DFT-PBEsol run on BiSbSe2Te, ultrathin sheet finished: IP = 5.7 eV
DFT-PBEsol run on PtS2, ultrathin sheet finished: IP = 6.4 eV
DFT-PBE run on InSe, ultrathin sheet, +1.6% in-plane uniaxial strain perpendicular to the shortest lattice vector, other dimensions fixed finished: IP = 5.9 eV
PBEsol+D3(BJ) run on PSi, ultrathin sheet finished: IP = 5.8 eV
rVV10 run on GaIn5Se6, ultrathin sheet, +2.4% in-plane biaxial strain finished: IP = 5.9 eV
PBE+D3 run on MgO2Sn, ultrathin sheet (remark: doubtful) finished: IP = 3.6 eV
DFT (r2SCAN) run on SSeZr, ultrathin sheet (remark: doubtful) finished: IP = 6.2 eV
DFT-PBEsol run on GeI2LaSc, ultrathin sheet, lattice parameters set to LaYGeI2 values (remark: doubtful) finished: IP = 4.8 eV
HSE06@PBE run on I2Mg, ultrathin sheet, uniaxial strain of +0.8% in the sheet plane, transverse to the shortest primitive vector finished: IP = 6.9 eV
DFT (LDA) run on AuHO2, ultrathin sheet, uniaxial strain of +0.75% parallel to the shortest primitive vector (remark: doubtful) finished: IP = 6.2 eV
DFT-PBEsol run on MoSSe, ultrathin sheet, uniaxial strain of +2% in the sheet plane, transverse to the shortest primitive vector (remark: doubtful) finished: IP = 6.1 eV
DFT-PBE run on HfZrSiGeTe8, sheet finished: IP = 4.7 eV
DFT (LDA) run on WSeTe, sheet, +0.5% biaxial strain in its plane (remark: doubtful) finished: IP = 5.6 eV
DFT-PBEsol run on BiGaSe2Te, ultrathin sheet, lattice parameters set to BiSbSe2Te values (remark: doubtful) finished: IP = 5.9 eV
HSE06@PBE run on SnSO4, sheet, +1% biaxial strain in its plane finished: IP = 8.7 eV
DFT (LDA) run on CaCl2, ultrathin sheet, uniaxial strain of -1.5% in the sheet plane, transverse to the shortest primitive vector finished: IP = 8.3 eV